Simulation summary

When titanium dioxide(B) (space group C2/m, monoclinic) (shear strain of +4.5% between the [001] and [010] directions) is calculated with PBEsol, the conduction-band effective mass is 2.02 m₀. In the lab, unstrained TiO2 (anatase, I41/amd) shows an electron mass of 1 m_e (approximate).